Calculated properties

RuN2 [Pnnm, no. 58], F(N) center, on 1 of 16 sublattice sites by r²SCAN -> density of states within about 0.4 eV of the Fermi level 0.364 states/eV per atom
Hf2NbSnS8 [P2/m, no. 10] by r²SCAN+D3(BJ) -> density of states within about 0.4 eV of the Fermi level 0.261 states/eV per atom
Hf3AuN [Pm-3m, no. 221], Au(Hf)^× center, supercell size: 40 atoms by r²SCAN -> density of states within about 0.4 eV of the Fermi level 0.499 states/eV per atom
ScPd5S [P4/mmm, no. 123] by MS-B86bl -> density of states within about 0.4 eV of the Fermi level 0.407 states/eV per atom
Mg4Rh2PtAu [R-3m] by r²SCAN -> density of states within about 0.4 eV of the Fermi level 0.244 states/eV per atom
Ca3Mg7In4 [P-1], Ba substituting for Ca (18-fold site), 1 in 6 by optPBE-vdW -> density of states within about 0.4 eV of the Fermi level 0.508 states/eV per atom
CoAu2CuSn4 [P2/m, no. 10], Cd(Cu) center, on 1 of 4 sublattice sites by GAM -> density of states within about 0.4 eV of the Fermi level 0.509 states/eV per atom
Mo4Co3 [Cmmm, no. 65] by PBEsol -> density of states within about 0.4 eV of the Fermi level 1.093 states/eV per atom
V4Cr4Mo [Cm, no. 8] by r²SCAN -> density of states within about 0.4 eV of the Fermi level 0.745 states/eV per atom, energy of mixing from V4Mo5 and V4Cr5 in the C2/m structure 19.88 meV/atom
Ir3Co4Pt [P4mm, no. 99], Zn(Ir) center (site 2 of 3), doped with 8.33% zinc by BEEF-vdW -> density of states within about 0.4 eV of the Fermi level 1.255 states/eV per atom, spin polarisation near the Fermi level -21.50 %, net spin moment of the cell 24.11 μB, largest spin moment on one atom 1.734 μB
Nb2WSe2Te4 [P3m1, no. 156], W(Te)^× center (site 3 of 4), supercell size: 36 atoms by TM -> density of states within about 0.4 eV of the Fermi level 0.496 states/eV per atom
L10 NiPt, Ru(Pt) center, on 1 of 16 sublattice sites by r²SCAN -> density of states within about 0.4 eV of the Fermi level 0.978 states/eV per atom, spin polarisation near the Fermi level -54.38 %, net spin moment of the cell 22.49 μB, largest spin moment on one atom 1.820 μB
In3Te4 [R-3m], Ir substituting for In (site 2 of 2), 1 in 12 by rVV10 -> density of states within about 0.4 eV of the Fermi level 0.340 states/eV per atom
CaLaZnIn [F-43m, no. 216] by r²SCAN+SOC -> density of states within about 0.4 eV of the Fermi level 0.533 states/eV per atom
Sc8P3S4 [C2/m], neutral S vacancy (site 2 of 3), 30-atom cell by HSE06 -> density of states within about 0.4 eV of the Fermi level 0.368 states/eV per atom
scheelite-type KRuO4, Sr(K) center, on 1 of 4 sublattice sites by PBEsol -> density of states within about 0.4 eV of the Fermi level 0.533 states/eV per atom, spin polarisation near the Fermi level 46.46 %, net spin moment of the cell 4.975 μB, largest spin moment on one atom 0.527 μB